Computed values

formula & symmetry & case & functional & remark & result & observed \\
\hline
BaSrAuBi & F$\bar{4}$3m, No. 216 & - & r²SCAN & - & electron effective mass 0.15 mₑ & - \\
Hf$_{2}$TiAlC$_{4}$ & Pmmm, No. 47 & - & HSE & - & E$_{f}$ -0.5 eV atom⁻¹ & - \\
TlCdRhBr$_{6}$ & P312, No. 149 & - & r2SCANh & - & theoretical smallest valence-to-conduction band gap at the same k-point 2.665 eV & - \\
Tl2SnCd2Te4 & C2/m & on the lattice of Tl2SnZn2Te4 & GGA-PBEsol & without LO-TO splitting & ω$_{max}$(Γ) 158 cm-1 & - \\
Ti2SSe3 & P-3m1 & - & rVV10 & - & compression modulus 39 GPa & - \\
Li$_{3}$AgGe$_{2}$O$_{6}$ & P2$_{1}$, No. 4 & - & CAM-B3LYP & - & theoretical band gap E$_{g}$ 6.1 eV & - \\
ordered NaCuSe$_{0.5}$Te$_{0.5}$ & P$\bar{6}$m2, No. 187 & - & OFR2 & - & E$_{f}$ -0.6 eV atom⁻¹ & - \\
hcp Ni & P63/mmc & - & r2SCAN+SOC & - & near-Fermi-level density of states (DOS, window half-width ≈ 0.2 eV) 1.611 states/eV per atom; maximum site-projected spin moment 0.734 μB; largest orbital moment magnitude on any atom 0.050 μB & Ni (fcc, Fm-3m): ordered moment 0.6 μB (for Ni, 0 K, neutron diffraction) \\
LaPd$_{4}$Zn & Cmmm, No. 65 & -4.5% equibiaxial strain in (100) & TM & - & near-Fermi-level density of states (DOS, window half-width ≈ 0.2 eV) 0.372 states/eV per atom; E$_{strained}$ − E$_{unstrained}$ 57.50 meV/atom; average of the two in-plane principal stresses (tension taken as positive) -11.50 GPa & - \\
LaTaO4 & Cmc21 & +3% biaxial strain in the (100) plane & DD-RSH-CAM & - & theoretical smallest valence-to-conduction band gap at the same k-point 6.631 eV & - \\
Cs$_{2}$PdH$_{6}$ & Fm$\bar{3}$m, No. 225 & - & LDA & - & Voigt–Reuss–Hill shear modulus 5.49 GPa; E$_{VRH}$ 14.80 GPa; elastic constant C$_{11}$ 23.17 GPa; elastic constant C$_{12}$ 12.95 GPa; elastic constant C$_{44}$ 5.75 GPa & - \\
RbNaAuBi & Ama2, No. 40 & - & GGA-PBEsol & doubtful: two programs disagree under PBEsol & electron effective mass 0.31 mₑ & - \\
BaIn$_{2}$O$_{4}$ & P6$_{3}$22, No. 182 & - & GGA-PBEsol & - & frequency of the highest optical mode at Γ in the computed cell 812.7 cm-1 & - \\
Li$_{4}$ZnN$_{2}$ & R$\bar{3}$m, No. 166 & - & PET-OMAD-S (machine-learned potential) & - & frequency of the lowest Γ-point optical mode (negative values denote imaginary frequencies) 204.9 cm-1; κ$_{l}$,avg (300 K) 5.989 W m⁻¹ K⁻¹; κ$_{lat}$ ⊥ c at room temperature 5.091 W m⁻¹ K⁻¹; κ$_{L}$ along the c axis at room temperature 7.784 W m⁻¹ K⁻¹; directionally averaged lattice thermal conductivity at room temperature without isotope scattering 6.123 W m⁻¹ K⁻¹ & - \\
NbP$_{2}$ & C2/m, No. 12 & uniaxial [010] strain of +2.4% & AM05 & - & E$_{strained}$ − E$_{unstrained}$ 6.360 meV/atom; stress along the uniaxial loading direction (positive for tension) 5.562 GPa & - \\
Y$_{2}$CoPtB & P4/mmm, No. 123 & +3% biaxial strain in (110), no Poisson relaxation & r²SCAN & - & near-Fermi-level density of states (DOS, window half-width ≈ 0.2 eV) 0.652 states/eV per atom; E$_{strained}$ − E$_{unstrained}$ 27.02 meV/atom; average of the two in-plane principal stresses (tension taken as positive) 7.355 GPa & - \\